Calculated properties

We ran HSE06 on the (101) surface plane of Ir3Ga2Al (P4/mmm, No. 123) (film 8.6 angstroms in thickness) and found that its WF is 4.08 eV.